Li2B3N3Br2 in P321, wavelength: 1064; at 1064 nm, r2SCAN carried to HSE06's gap by Miller's rule; largest effective NLO coefficient among phase-matching directions at 1064 nm: 3.89 pm/V; squared phase-matched non-linear coefficient over refractive index cubed at 1064 nm: 2.836 pm²/V²; d_powder(1064 nm): 3.02 pm/V; max. d_SHG (all polarizations parallel, λ = 1064 nm): 4.38 pm/V
BeCO3·H2O in P1, wavelength: 1064; at 1064 nm, r2SCAN carried to HSE06's gap by Miller's rule; largest effective NLO coefficient among phase-matching directions at 1064 nm: 1.50 pm/V; squared phase-matched non-linear coefficient over refractive index cubed at 1064 nm: 0.59 pm²/V²; d_powder(1064 nm): 1.04 pm/V; max. d_SHG (all polarizations parallel, λ = 1064 nm): 1.79 pm/V
BaCaIrH7 in P3m1, wavelength: 1064; at 1064 nm, PBE carried to HSE06's gap by Miller's rule; largest effective NLO coefficient among phase-matching directions at 1064 nm: 0.00 pm/V; squared phase-matched non-linear coefficient over refractive index cubed at 1064 nm: 0.00 pm²/V²; d_powder(1064 nm): 8.80 pm/V; max. d_SHG (all polarizations parallel, λ = 1064 nm): 15.38 pm/V
Ca(IO3)(OH) in P1, wavelength: 1064; at 1064 nm, r2SCAN carried to HSE06's gap by Miller's rule; largest effective NLO coefficient among phase-matching directions at 1064 nm: 4.27 pm/V; squared phase-matched non-linear coefficient over refractive index cubed at 1064 nm: 3.098 pm²/V²; d_powder(1064 nm): 5.22 pm/V; max. d_SHG (all polarizations parallel, λ = 1064 nm): 11.72 pm/V
Li2BaGeO4 in I-42m, wavelength: 1064; at 1064 nm, r2SCAN carried to HSE06's gap by Miller's rule; largest effective NLO coefficient among phase-matching directions at 1064 nm: 0.00 pm/V; squared phase-matched non-linear coefficient over refractive index cubed at 1064 nm: 0.00 pm²/V²; d_powder(1064 nm): 1.05 pm/V; max. d_SHG (all polarizations parallel, λ = 1064 nm): 1.44 pm/V
WTeO5 in P2_1, wavelength: 1064; at 1064 nm, r2SCAN carried to HSE06's gap by Miller's rule; largest effective NLO coefficient among phase-matching directions at 1064 nm: 8.92 pm/V; squared phase-matched non-linear coefficient over refractive index cubed at 1064 nm: 8.87 pm²/V²; d_powder(1064 nm): 8.81 pm/V; max. d_SHG (all polarizations parallel, λ = 1064 nm): 14.15 pm/V
CsSbAsF7 in P1, wavelength: 1064; at 1064 nm, r2SCAN carried to HSE06's gap by Miller's rule; largest effective NLO coefficient among phase-matching directions at 1064 nm: 0.70 pm/V; squared phase-matched non-linear coefficient over refractive index cubed at 1064 nm: 0.14 pm²/V²; d_powder(1064 nm): 1.32 pm/V; max. d_SHG (all polarizations parallel, λ = 1064 nm): 2.59 pm/V